Simulation summary

| Formula | Space group | Case | Functional | Remark | Result |
|---|---|---|---|---|---|
| corundum (alumina) | - | point defect Rh(Al) | HSE06 hybrid DFT | - | nearest-neighbour distance dNN of Rh (neighbour: O), charge +2 1.89 Å; Δr(Rh) from the lattice site, q = +2 0.07 Å; nearest-neighbour distance dNN of Rh (neighbour: O), charge +1 1.93 Å; Δr(Rh) from the lattice site, q = +1 0.06 Å; nearest-neighbour distance dNN of Rh (neighbour: O), charge 0 2.00 Å; Δr(Rh) from the lattice site, q = 0 0.08 Å |
| HfO₂ (hafnium oxide) | Pca2₁ | V(O)-C(O) associate, charge -1, spin 1/2, on the O site with 3 Hf at a mean 2.10 Å and the O site with 4 Hf at a mean 2.18 Å, about C1 symmetry, nucleus: O with 3 Hf at 2.05 to 2.17 Å, 3.74 Å from the atom with the most spin | PBEsol on HSE06 geometries | this charge is never the stable one; the electron may be partly the host's own | a_iso(¹⁷O) -7.33 MHz; anisotropic ¹⁷O hyperfine coupling constant b (A∥ = a + 2b) -2.41 MHz; quadrupolar coupling constant χ of oxygen-17 1.43 MHz; ∫(ρ↑ − ρ↓) dV over the atom's Voronoi cell 0.039 electrons |